Computed values

Compound; Space group; System; Functional; Remark; Polycrystalline transverse sound velocity [km/s]; Debye temperature from elastic constants [K]
As1 Ga2 In2 P2 Sb1; C2; 1/1 SL; SevenNet-0 (machine-learned potential); -; 2.042; 228.8
Cr1 N1 V1; P31m; 1/1 SL; GGA-PBEsol; -; 4.765; 740.4
As1 Bi1 Fe2 N1 Sr2; Cm; 1/1 SL; r²SCAN; "not the ground state; doubtful"; 2.208; 267.8
Al1 Ga1 Np1; P6/mmm; 1/1 SL; GGA-PBEsol; -; 2.063; 261.3
Bi1 In1 Se1 Te1; R3m; 1/1 SL; BLYP; -; 1.431; 142.4
Ag1 H4 Li3 S4; P2; -; GGA-PBEsol; -; 1.458; 197.0
As1 Cs2 P1 Zn2; P-6m2; 1/1 SL; r²SCAN; -; 2.293; 244.6
ordered Hf0.5Ti0.5Cr2; F-43m; 1/1 SL; GGA-PBEsol; -; 2.881; 403.0
Mo2 Ni1 Pt1; Pmm2; 1/1 SL; GGA-PBEsol; -; 3.068; 424.6
InGa2P2Sb; Imm2; -; PET-MAD-S 1.6 (machine-learned potential); -; 2.627; 299.8
As1 Bi1 Ga1 In1; Pmm2; 1/1 SL; GGA-PBEsol; -; 1.760; 189.1
Ge3 Mo1 Si1 W1; Amm2; 1/1 SL; GGA-PBEsol; -; 3.984; 536.1